First-principles data

δ3-MoN, (10-10) face by r2SCAN -> E_surf 2.30 J m⁻²
HgCd5O6 (C2/m, No. 12) by HSE06 -> enthalpy of formation -0.87 eV/atom
YCCl (C2/m, No. 12) by r2SCAN -> optical transmission window width above the lowest-energy plasmon 0.03 eV, width of the spectral range with hyperbolic behavior 2.18 eV, chroma in the L*a*b* color space 17, lightness L* 65, redness (a*) -2, CIELAB b* 17
Hf3ZrO8 (P-42m, No. 111) by PBEsol -> enthalpy of formation -3.51 eV/atom
DyMg3 (Fm-3m, No. 225) by r2SCAN (remark: 4f levels left out) -> theoretical E_gap 0.00 eV
BaLa2MnS5 (I4/mcm, No. 140) by r2SCAN -> theoretical E_gap 1.59 eV
SrWON2 (P31) by HSE06 -> theoretical minimum direct energy gap 2.07 eV
ZnSc8Ti9N18 (R-3m, No. 166), (0001) face by r2SCAN -> E_surf 0.93 J m⁻²